Calculated properties

- Nb2VFe3 (P63/mmc): r2SCAN average partial charge on niobium by Bader partitioning 0.69 e, average partial charge on vanadium by Bader partitioning 0.45 e, average partial charge on iron by Bader partitioning -0.61 e
- ZrPd5Sn (P4/mmm): r2SCAN average partial charge on zirconium by Bader partitioning 1.83 e, average partial charge on palladium by Bader partitioning -0.50 e, average partial charge on tin by Bader partitioning 0.67 e
- Ti3TaC2As2 (P3m1): r2SCAN average partial charge on titanium by Bader partitioning 1.60 e, average partial charge on tantalum by Bader partitioning 1.64 e, average partial charge on carbon by Bader partitioning -2.01 e, average partial charge on arsenic by Bader partitioning -1.20 e
- ScCo4Sn (F-43m): r2SCAN average partial charge on scandium by Bader partitioning 1.52 e, average partial charge on cobalt by Bader partitioning -0.35 e, average partial charge on tin by Bader partitioning -0.13 e
- Sr2ZnNbO6 (P21/c): r2SCAN average partial charge on strontium by Bader partitioning 1.64 e, average partial charge on zinc by Bader partitioning 1.48 e, average partial charge on niobium by Bader partitioning 2.79 e, average partial charge on oxygen by Bader partitioning -1.26 e
- Pd6Ag5Bi (Cmmm): r2SCAN average partial charge on palladium by Bader partitioning -0.18 e, average partial charge on silver by Bader partitioning 0.09 e, average partial charge on bismuth by Bader partitioning 0.63 e
- La3ZnGa (Cmcm): r2SCAN average partial charge on lanthanum by Bader partitioning 0.85 e, average partial charge on zinc by Bader partitioning -1.08 e, average partial charge on gallium by Bader partitioning -1.46 e
- Ag(O2)2F (C2/m): r2SCAN+rVV10 average partial charge on silver by Bader partitioning 0.84 e, average partial charge on oxygen by Bader partitioning -0.04 e, average partial charge on fluorine by Bader partitioning -0.70 e
- Ca2AlSi2 (Immm): r2SCAN average partial charge on calcium by Bader partitioning 1.32 e, average partial charge on aluminum by Bader partitioning 0.84 e, average partial charge on silicon by Bader partitioning -1.74 e
- TaRuPt2 (I4/mmm): r2SCAN average partial charge on tantalum by Bader partitioning 1.69 e, average partial charge on ruthenium by Bader partitioning -0.15 e, average partial charge on platinum by Bader partitioning -0.77 e
- W3MoSe6S2 (P3m1): r2SCAN+rVV10 average partial charge on tungsten by Bader partitioning 1.27 e, average partial charge on molybdenum by Bader partitioning 1.05 e, average partial charge on selenium by Bader partitioning -0.56 e, average partial charge on sulfur by Bader partitioning -0.75 e
- AgAsS2 (P21/c): r2SCAN+rVV10 average partial charge on silver by Bader partitioning 0.35 e, average partial charge on arsenic by Bader partitioning 0.85 e, average partial charge on sulfur by Bader partitioning -0.60 e
- LaPt5Si2 (Immm): r2SCAN average partial charge on lanthanum by Bader partitioning 1.71 e, average partial charge on platinum by Bader partitioning -0.88 e, average partial charge on silicon by Bader partitioning 1.35 e
- Eu3MgTa2O9 (P-3m1): r2SCAN average partial charge on europium by Bader partitioning 1.64 e, average partial charge on magnesium by Bader partitioning 1.76 e, average partial charge on tantalum by Bader partitioning 2.94 e, average partial charge on oxygen by Bader partitioning -1.40 e
- Eu2AgSi3 (Fddd): r2SCAN average partial charge on europium by Bader partitioning 1.34 e, average partial charge on silver by Bader partitioning -0.71 e, average partial charge on silicon by Bader partitioning -0.66 e
- pyrochlore Ca2Sb2O7: r2SCAN average partial charge on calcium by Bader partitioning 1.60 e, average partial charge on antimony by Bader partitioning 3.13 e, average partial charge on oxygen by Bader partitioning -1.35 e
- ScMgGa3 (Cmcm): r2SCAN average partial charge on scandium by Bader partitioning 1.42 e, average partial charge on magnesium by Bader partitioning 1.54 e, average partial charge on gallium by Bader partitioning -0.99 e
- Rb3Zn2VF9 (P-3m1): r2SCAN+U average partial charge on rubidium by Bader partitioning 0.90 e, average partial charge on zinc by Bader partitioning 1.52 e, average partial charge on vanadium by Bader partitioning 1.61 e, average partial charge on fluorine by Bader partitioning -0.82 e
- Mg2Pd3Al (Cmmm): r2SCAN average partial charge on magnesium by Bader partitioning 1.59 e, average partial charge on palladium by Bader partitioning -1.64 e, average partial charge on aluminum by Bader partitioning 1.74 e
- Sr3Ag2Zn4 (C2/m): r2SCAN average partial charge on strontium by Bader partitioning 1.37 e, average partial charge on silver by Bader partitioning -0.95 e, average partial charge on zinc by Bader partitioning -0.55 e
- Ca6PtAg (Amm2): r2SCAN average partial charge on calcium by Bader partitioning 1.00 e, average partial charge on platinum by Bader partitioning -3.11 e, average partial charge on silver by Bader partitioning -2.89 e
- RbCrSn2Cl8 (P-1): r2SCAN+U+rVV10 average partial charge on rubidium by Bader partitioning 0.89 e, average partial charge on chromium by Bader partitioning 1.66 e, average partial charge on tin by Bader partitioning 1.34 e, average partial charge on chlorine by Bader partitioning -0.65 e
- Rb2TlUCl8 (P2/m): r2SCAN+U average partial charge on rubidium by Bader partitioning 0.88 e, average partial charge on thallium by Bader partitioning 0.79 e, average partial charge on uranium by Bader partitioning 2.54 e, average partial charge on chlorine by Bader partitioning -0.64 e
- Ba3SrIr2O9 (P-3m1): r2SCAN average partial charge on barium by Bader partitioning 1.60 e, average partial charge on strontium by Bader partitioning 1.57 e, average partial charge on iridium by Bader partitioning 2.02 e, average partial charge on oxygen by Bader partitioning -1.15 e
- CaI2 (P-3m1): r2SCAN+rVV10 average partial charge on calcium by Bader partitioning 1.52 e, average partial charge on iodine by Bader partitioning -0.76 e
- Na3Bi2ScTe6 (C2/m): r2SCAN+rVV10 average partial charge on sodium by Bader partitioning 0.85 e, average partial charge on bismuth by Bader partitioning 0.89 e, average partial charge on scandium by Bader partitioning 1.73 e, average partial charge on tellurium by Bader partitioning -1.01 e
- TiTaWRu (P4mm): r2SCAN average partial charge on titanium by Bader partitioning 1.31 e, average partial charge on tantalum by Bader partitioning 0.95 e, average partial charge on tungsten by Bader partitioning -0.94 e, average partial charge on ruthenium by Bader partitioning -1.33 e
- Sr2UO2N2 (I4/mmm): r2SCAN average partial charge on strontium by Bader partitioning 1.58 e, average partial charge on uranium by Bader partitioning 2.62 e, average partial charge on oxygen by Bader partitioning -1.37 e, average partial charge on nitrogen by Bader partitioning -1.52 e
- Fe4O3F5 (P-1): r2SCAN+U average partial charge on iron by Bader partitioning 1.89 e, average partial charge on oxygen by Bader partitioning -1.21 e, average partial charge on fluorine by Bader partitioning -0.79 e
- SrCa5Mg6 (Cmmm): r2SCAN average partial charge on strontium by Bader partitioning 1.12 e, average partial charge on calcium by Bader partitioning 1.20 e, average partial charge on magnesium by Bader partitioning -1.19 e
- Mg3AgAu5 (P63/mcm): r2SCAN average partial charge on magnesium by Bader partitioning 1.63 e, average partial charge on silver by Bader partitioning -0.10 e, average partial charge on gold by Bader partitioning -0.96 e
- TbHS (P-6m2): r2SCAN average partial charge on terbium by Bader partitioning 1.88 e, average partial charge on hydrogen by Bader partitioning -0.60 e, average partial charge on sulfur by Bader partitioning -1.28 e